Computed values

At the PBEsol on HSE06 bands + spin-orbit coupling level, Al3NAs2 (I-4m2, tetragonal) shows a basal-plane μp at room temperature of 293.2 cm2/V·s, a μh along c at room temperature of 108.5 cm2/V·s, a hole mobility along the stress direction at room temperature of 293.2 cm2/V·s and a μp (⊥ stress, avg., 300 K) of 200.8 cm2/V·s. According to PBEsol on HSE06 bands + spin-orbit coupling, GaAlPAs (R3m, rhombohedral) has a basal-plane μp at room temperature of 287.3 cm2/V·s, a μh along c at room temperature of 117.0 cm2/V·s, a hole mobility along the stress direction at room temperature of 117.0 cm2/V·s and a μp (⊥ stress, avg., 300 K) of 287.3 cm2/V·s. According to PBEsol on HSE06 bands + spin-orbit coupling, BSi2P (I-42d, tetragonal) (remark: doubtful) has a basal-plane μp at room temperature of 661.8 cm2/V·s, a μh along c at room temperature of 724.7 cm2/V·s, a hole mobility along the stress direction at room temperature of 661.8 cm2/V·s and a μp (⊥ stress, avg., 300 K) of 693.2 cm2/V·s. At the PBEsol on HSE06 bands + spin-orbit coupling level, zirconium sulfide (ZrS2) (R-3m, rhombohedral) shows a basal-plane μp at room temperature of 10.64 cm2/V·s, a μh along c at room temperature of 48.38 cm2/V·s, an average hole mobility in the strained plane at room temperature of 10.64 cm2/V·s and a μp normal to the strained plane at room temperature of 48.38 cm2/V·s. According to PBEsol on HSE06 bands + spin-orbit coupling, GaAl3N4 (P3m1) has a basal-plane μp at room temperature of 37.68 cm2/V·s, a μh along c at room temperature of 0.364 cm2/V·s, a hole mobility along the stress direction at room temperature of 0.364 cm2/V·s and a μp (⊥ stress, avg., 300 K) of 37.68 cm2/V·s. Experiment gives SiC (4H) a hole mobility of 120 cm²/(V s) (300 K, maximum). Experiment gives SiC (4H, P63mc) a hole mobility of 120 cm²/(V s) (in the basal plane, 298 K) and a hole mobility of 115 cm²/(V s) (along c, 298 K, light doping, 1e14 cm-3). According to PBEsol on HSE06 bands + spin-orbit coupling, SiC (P-6m2) has a basal-plane μp at room temperature of 74.51 cm2/V·s, a μh along c at room temperature of 25.37 cm2/V·s, a hole mobility along the stress direction at room temperature of 25.37 cm2/V·s and a μp (⊥ stress, avg., 300 K) of 74.51 cm2/V·s. According to PBEsol on HSE06 bands + spin-orbit coupling, ScAlN2 (I41/amd) has a basal-plane μp at room temperature of 101.7 cm2/V·s, a μh along c at room temperature of 70.63 cm2/V·s, an average hole mobility in the strained plane at room temperature of 101.7 cm2/V·s and a μp normal to the strained plane at room temperature of 70.63 cm2/V·s. Experimentally, CdSe (P63mc) has a hole mobility of 50 cm²/(V s) (300 K). At the PBEsol on HSE06 bands + spin-orbit coupling level, wurtzite CdSe (P63mc) shows a basal-plane μp at room temperature of 40.88 cm2/V·s, a μh along c at room temperature of 32.95 cm2/V·s, a hole mobility along the stress direction at room temperature of 40.88 cm2/V·s and a μp (⊥ stress, avg., 300 K) of 36.91 cm2/V·s. At the PBEsol on HSE06 bands + spin-orbit coupling level, GeSi2 (I41/amd, tetragonal) shows a basal-plane μp at room temperature of 1273 cm2/V·s, a μh along c at room temperature of 1243 cm2/V·s, an average hole mobility in the strained plane at room temperature of 1273 cm2/V·s and a μp normal to the strained plane at room temperature of 1243 cm2/V·s. As measured, Al0.5Ga0.5N (alloy, wurtzite, P63mc) has a hole mobility of 2.7 cm²/(V s) (film, 2.2e+17 carriers per cm³, p-type, Mg-doped, on AlN/sapphire template). At the PBEsol on HSE06 bands + spin-orbit coupling level, gallium aluminum nitride (GaAlN2) (R-3m, rhombohedral) shows a basal-plane μp at room temperature of 40.30 cm2/V·s, a μh along c at room temperature of 21.70 cm2/V·s, a hole mobility along the stress direction at room temperature of 21.70 cm2/V·s and a μp (⊥ stress, avg., 300 K) of 40.30 cm2/V·s. According to PBEsol on HSE06 bands + spin-orbit coupling, Al3PAs2 (P3m1, trigonal) has a basal-plane μp at room temperature of 317.6 cm2/V·s, a μh along c at room temperature of 71.36 cm2/V·s, an average hole mobility in the strained plane at room temperature of 317.6 cm2/V·s and a μp normal to the strained plane at room temperature of 71.36 cm2/V·s. At the PBEsol on HSE06 bands + spin-orbit coupling level, B3N2As (I-4m2, tetragonal) shows a basal-plane μp at room temperature of 125.5 cm2/V·s, a μh along c at room temperature of 5.579 cm2/V·s, a hole mobility along the stress direction at room temperature of 5.579 cm2/V·s and a μp (⊥ stress, avg., 300 K) of 125.5 cm2/V·s.